DFT results

Cu self-diffusion along the coincidence interface of Cu(111) with Ta-terminated trigonal Ta2N(0001), 13:9 supercell match, relative rotation 13.9°, with the strain (-1.2% and -1.2%) applied to Ta₂N; PBEsol (remark: the same calculation in r2SCAN missed its lab check; an idealized interface); V_Cu formation energy: 0.28 eV; formation energy of the Cu self-interstitial atom (SIA): 2.46 eV